formula & system & functional & remark & result \\
\hline
β-Si3N4(0001) with 6.0 NH2 and 6.0 NH per nm² & etch step (*N)2ZrF2 + HF(g) → (*N)ZrF3 + *NH (HF breaking the Zr-N back bond; once the site has reacted with 1 HF; Zr in place of the reacting Si atom; the site also has a dative bond to *NH; the site also has a dative bond to *NH2), 1.50 nm² cell & r²SCAN+rVV10 & - & HOMO level of the slab before the etch step (E_vac = 0) -4.74 eV; energy of the lowest unoccupied state of the initial slab, referenced to vacuum -0.93 eV; change in outward dipole moment per cell from the initial surface to the adsorbed products -0.28 e Å \\
SiH2(NHtBu)2 adsorbed on bare GaN(10-10) & coverage 0.55 per nm², intact & HSE06-D3//r²SCAN+rVV10 & not checked against measurements; partly dissociated, with a bond stretched by over 18% & adsorption energy (negative if bound) -4.12 eV \\